Simulation summary

Q: What does r2SCAN (on a learned potential's structures, which DFT didn't relax again where its forces were small, with any size correction from that potential's own relaxations) give for Mg2GeO4 [Fd-3m] (ion: Li, by: interstitial, directions: 1)?
A: The migration barrier for interstitial Li along the easiest path is 0.29 eV.